CuZnS2 (P-4m2) / DFT (r2SCAN) / electric field gradient (EFG) V_zz at copper nuclei: 1.84 ×10²¹ V/m² / Cu quadrupolar asymmetry parameter η_Q: 0.00 / modulus of the copper nuclear quadrupole coupling e²Qq/h: 9.77 MHz / highest pure quadrupole resonance frequency of copper: 4.88 MHz / electric field gradient (EFG) V_zz at zinc nuclei: -0.85 ×10²¹ V/m² / Zn quadrupolar asymmetry parameter η_Q: 0.00
TaNi₂Ir (Cmcm, No. 63) / DFT (r2SCAN) / modulus of the nickel nuclear quadrupole coupling e²Qq/h: 6.48 MHz / highest pure quadrupole resonance frequency of nickel: 3.54 MHz
Sc₂RhSn (P4/mmm, No. 123) / DFT (r2SCAN) / free-carrier plasma energy without interband screening: 4.08 eV / lowest of the three principal unscreened plasma energies: 3.92 eV / lowest bulk plasmon energy: 13.13 eV / Q_LSP (−ε′/ε″) at 633 nm: 0.02 / solar absorptance at zero transmittance: 44 % / T_vis of a 10 nm film: 22 %
CsCeSn₂Br₈ (P-1, No. 2) / r²SCAN+U shifted to the HSE06 gap / photon energy at which the direct absorption coefficient reaches 1 μm⁻¹: 4.46 eV / calculated optical absorption onset relative to E_g: 0.75 eV / photon energy at which the direct absorption coefficient reaches 10 μm⁻¹: 5.26 eV / 589 nm absorption coefficient due to k-conserving transitions: 0.00 per μm / ideal PCE at 0.5 μm absorber thickness (direct transitions only): 0.0 %
ZrTa₂Ga₂ (P4/mbm, No. 127) / DFT (r2SCAN) / N(E_F) including spin-orbit coupling: 0.54 per eV per atom
YMoFe11 (Imm2) / r²SCAN with spin–orbit coupling / MAE/V: 0.91 MJ/m³ / magnetocrystalline anisotropy energy: 0.090 meV per magnetic atom / magnetocrystalline anisotropy field μ₀H_A: 1.3 T / hardness parameter κ: 0.62 / theoretical (BH)_max: 603 kJ/m³ / spin-only saturation magnetization μ₀M_s: 1.74 T [measured: YMoFe11 (tetragonal, I4/mmm): saturation magnetisation = 1.12 T]
AgGaSiSe₄ (I-4, No. 82) / r²SCAN with spin–orbit coupling / VB spin splitting: 22 meV / spin splitting of the conduction band: 0.00 meV
Ba₂Mn₂F₁₁ (P3₂, No. 145) / r²SCAN+U / formation energy relative to the convex hull: 67 meV/atom / ρ_calc: 4.47 g/cm³
Sr2CuZn7 (P-4m2) / DFT (r2SCAN) / interband imaginary permittivity ε″ at 0.5 eV: 59 / interband imaginary permittivity ε″ at 0.75 eV: 42 / interband imaginary permittivity ε″ at 1 eV: 34 / interband imaginary permittivity ε″ at 1.25 eV: 33 / interband imaginary permittivity ε″ at 1.5 eV: 27 / interband imaginary permittivity ε″ at 2 eV: 13
Y₂Rh₆BC (Fm-3m, No. 225) / DFT (r2SCAN) / formation enthalpy: -0.70 eV per atom
InHf₄Te₈ (R-3m, No. 166) / r²SCAN+rVV10 / interband imaginary permittivity ε″ at 0.5 eV: 4.9 / interband imaginary permittivity ε″ at 0.75 eV: 2.5 / interband imaginary permittivity ε″ at 1 eV: 5.4 / interband imaginary permittivity ε″ at 1.25 eV: 11 / interband imaginary permittivity ε″ at 1.5 eV: 12 / interband imaginary permittivity ε″ at 2 eV: 9.9
Mg₄AuIn₂ (I4/mmm, No. 139) / DFT (r2SCAN) / ħω_p: 6.76 eV / rms band velocity at the Fermi level: 11.4 ×10⁵ m/s / ρ·λ: 13.0 ×10⁻¹⁶ Ω m² / minimum unscreened plasma frequency: 5.36 eV / maximum Drude plasma frequency: 7.35 eV / ρλ product along the best axis: 11.1 ×10⁻¹⁶ Ω m²